Computed values

BaZnGe (space group P-6m2)
functional: r2SCAN
G-modulus: 32.0 GPa
Young's modulus: 77.5 GPa
ν: 0.21
theoretical density: 5.54 g/cm³
bulk modulus under hydrostatic loading: 44.6 GPa
universal elastic anisotropy (AU): 0.19

Ca2CoAlO5 (space group P1)
functional: r²SCAN+U shifted to the HSE06 gap
calculated absorption onset relative to the band gap: 0.12 eV
threshold energy for direct absorption of 10 per micrometer: 2.33 eV
589 nm absorption coefficient due to k-conserving transitions: 2.1 per μm
ideal solar cell efficiency for a 0.5 μm thick absorber with direct absorption only: 19.3 %

WO3 (space group Cmcm)
functional: r2SCAN
C44: 70.5 GPa
C55: 69.7 GPa
C66: 49.8 GPa

PbMnO3 (space group P2/c)
functional: r²SCAN+U+rVV10
Fermi-level density of states: 0.33 per eV per atom

NaHgUBr6 (space group P-31c)
functional: r²SCAN+rVV10
ΔHf: -1.29 eV atom⁻¹

Pd4Cu5Si (space group P-1)
functional: r2SCAN
Fermi-level density of states: 0.26 per eV per atom

Mn3TiO8 (space group R-3m)
functional: r²SCAN+U+rVV10 shifted to the HSE06 gap
n∞: 2.43
high-frequency dielectric constant: 5.89
real refractive index (589 nm): 2.57
long-wavelength Δn: 0.516
birefringence at 589 nm: 0.600
Abbe number (νd): 13

SrAg2Sn2 (space group I4/mmm)
functional: r2SCAN
ΔHf: -0.29 eV atom⁻¹

SrSnSeS (space group Pmm2)
functional: r²SCAN+rVV10
energy spacing of the two uppermost valence bands: 2.15 eV

RbU(BO3)2 (space group R-3)
functional: r²SCAN+U
average Bader volume of Rb: 26.2 Å³
average Bader volume of U: 15.6 Å³
average Bader volume of B: 1.8 Å³
average Bader volume of O: 17.2 Å³

Cs2WO4 (space group C2/m)
functional: r2SCAN
electric field gradient Vzz at W: 4.87 ×10²¹ V/m²
η of the EFG at W: 0.98

Zr2Mn5AlB2 (space group P4/mbm)
functional: r2SCAN
average Bader charge of Zr: 1.44 e
average Bader charge of Mn: -0.18 e
average Bader charge of Al: 0.41 e
average Bader charge of B: -1.20 e

LaNb2O6Cl (space group Pnma)
functional: r²SCAN shifted to the HSE06 gap
threshold energy for direct absorption of 1 per micrometer: 4.44 eV
calculated absorption onset relative to the band gap: 0.29 eV
threshold energy for direct absorption of 10 per micrometer: 4.78 eV
589 nm absorption coefficient due to k-conserving transitions: 0.00 per μm
ideal solar cell efficiency for a 0.5 μm thick absorber with direct absorption only: 0.0 %

Mg4In2Bi (space group I-42d)
functional: r2SCAN
average interband ε₂ between 800 and 2500 nm: 74

Ba2Au4In3Ga (space group P-4m2)
functional: r2SCAN
bulk resistivity times mean free path along the axis where the product is largest: 31.7 ×10⁻¹⁶ Ω m²

CrHf3Se8 (space group R-3m)
functional: r²SCAN+rVV10
remark: metallic, and in good metals electrons carry most of the heat
B/G: 2.39
longitudinal speed of sound: 2.80 km s⁻¹
transverse sound velocity: 1.45 km s⁻¹
average sound velocity: 1.62 km s⁻¹
Debye temperature TD: 166 K
minimum phonon thermal conductivity: 0.37 W/(m·K)